DFT results

When the point defect Si_i in MoSi2 (space group I4/mmm, no. 139) is calculated with DFT-PBEsol (remark: not checked against measurements; may not be converged with the cell's size), the effective energy of formation of the defect at 300 °C, stoichiometric crystal is 5.16 eV.